Calculated properties

Compound & Symmetry & Method & Result \\
\hline
ScHf3Te8 & C2/m & rVV10 & enthalpy of formation -0.80 eV/atom \\
Cs2LiCrI6 & P-3m1, #164 & PBEsol+DMFT & maximum dynamically screened moment of a d shell in the paramagnetic state 3.387 μB; max. d-shell μ_inst 3.564 μB \\